Computed values

We ran transition-state theory on r2SCAN+rVV10 on HfCl4 adsorbed on a full inhibitor layer of butanethiol (bound by BuSH + NH2* → C4H9S* + NH3; 3.4 per nm²), less one molecule per cell, on Si(100)-(2×1), with one NH2 and one H on each dimer, and every NH2 on the same side of the row (1.18 nm² cell, gas at 10 Pa) (remark: not checked against measurements; with estimated vibrations) and found that its log10 of the equilibrium fractional coverage by the intact molecule, ignoring reactions (250 °C) is -0.7.
When HfCl4 adsorbed on a full inhibitor layer of aniline (bound by aniline → C6H6N* + ½ H2; 3.7 per nm²), less one molecule per cell, on clean Cu(110) (surface cell area 1.08 nm², p = 10 Pa) is calculated with transition-state theory on optB88-vdW//r2SCAN+rVV10 (remark: not checked against measurements; with estimated vibrations), the log10 of the equilibrium fractional coverage by the intact molecule, ignoring reactions (250 °C) is 0.0.
We ran transition-state theory on optB88-vdW//r2SCAN+rVV10 on tricarbonyl(trimethylenemethane)ruthenium adsorbed on a full inhibitor layer of 3-hexyne (bound by hexyne + H* → C6H11*; 3.1 per nm²) on TiN(111) with a full monolayer of O at the next-layer N lattice sites and 1/3 ML H bonded to O (surface cell area 1.62 nm², p = 10 Pa) (remark: not checked against measurements; with estimated vibrations) and found that its log10 of the equilibrium fractional coverage by the intact molecule, ignoring reactions (250 °C) is -9.2.
We ran transition-state theory on rev-vdW-DF2//r2SCAN+rVV10 on H2 adsorbed on amorphous WO3 with 4.1 OH per nm² (a model of tungsten's native oxide), carrying the product of O-H* + Mo(NMe2)4 → O-Mo(NMe2)3* + HNMe2 (surface cell area 1.46 nm², p = 10 Pa) (remark: not checked against measurements; one patch of a glass that a learned potential made; the precursor's own reaction is doubtful) and found that its log10 of the equilibrium fractional coverage by the intact molecule, ignoring reactions (250 °C) is -7.6.